First-principles data

Q: What does r2SCAN+U give for Cu5Mn2O10 [P-1]?
A: The shear modulus is 37.9 GPa, the Young's modulus is 95.9 GPa, the Poisson ratio is 0.26, the density is 4.94 g/cm³, the hydrostatic bulk modulus is 60.7 GPa and the universal anisotropy index is 1.5.

Task: estimate the r2SCAN+rVV10 result for Au(AsF6)F [P21/c].
Answer: shear modulus 6.7 GPa, Young's modulus 17.8 GPa, Poisson ratio 0.32, density 5.18 g/cm³, hydrostatic bulk modulus 15.1 GPa and universal anisotropy index 5.5

Q: What does r²SCAN give for Th2Pd2In [P4/mbm]?
A: The shear modulus is 34.0 GPa, the Young's modulus is 92.2 GPa, the Poisson ratio is 0.36, the density is 10.9 g/cm³, the hydrostatic bulk modulus is 107 GPa and the universal anisotropy index is 0.23.

Q: What does r²SCAN give for Sr5Pd2Au [I4/mcm]?
A: The shear modulus is 11.7 GPa, the Young's modulus is 31.1 GPa, the Poisson ratio is 0.34, the density is 5.51 g/cm³, the hydrostatic bulk modulus is 31.6 GPa and the universal anisotropy index is 0.43.